Crystal, Symmetry, Case, Functional, ⟨d_NN⟩ [Å], Shortest In nearest-neighbour distance [Å], Maximum first-shell bond length around indium [Å]
ordered InP0.75As0.25, #38, under +4.5% shear between [100] and [001], DFT-PBE, 2.581, 2.572, 2.661